| Compound | Symmetry | Functional | Remark | CBM effective mass [m_e] |
|---|---|---|---|---|
| ScBAlN3 | P3m1 | GGA-PBE | doubtful | 2.30 |